Cs12Ag5BiCuTa5Te20Se4 (space group F222, no. 22), (021)-oriented surface / r²SCAN+rVV10 / surface formation energy 0.23 J m-2
W7Mo4Tc2Pb (space group P4/nmm, no. 129) / r²SCAN+rVV10 / enthalpy of formation 0.04 eV atom⁻¹
BeAlVO4 (space group Pnma, no. 62) / r2SCAN / shear modulus 133 GPa / Young's modulus of elasticity 334 GPa
MgTi7V7O24(SO4) (space group P1) / r²SCAN+U / enthalpy of formation -2.75 eV atom⁻¹
SnO2 (space group P21/c, no. 14) / HSE06 / theoretical VBM–CBM gap 3.18 eV; vs measured: SnO2 (tetragonal, P42/mnm): band gap = 3.6 eV
HfPbB (space group P-3m1) / r2SCAN / average volume per atom 18.3 Å^3/atom
RuAl2 (space group I4/mmm) / r2SCAN / enthalpy of formation -0.75 eV atom⁻¹
Zn2As2O7 (space group C2/c, no. 15) / r2SCAN / theoretical direct band gap 2.78 eV